Se on Si's site next to a vacancy of Si in diamond cubic Si (Fd-3m) (charge 0, spin 1, about C3v symmetry, nucleus: Si with 4 Si at 2.35 to 2.37 Å, 2.37 Å from the atom with the most spin, mean of 6 alike) was studied in PBEsol on HSE06 geometries (remark: the ground state is unsure; the isotropic part lacks core polarization), where its isotropic HFCC of ²⁹Si equals -8.81 MHz and its anisotropic HF interaction constant b for ²⁹Si (defined by A∥ = a + 2b) equals -2.28 MHz.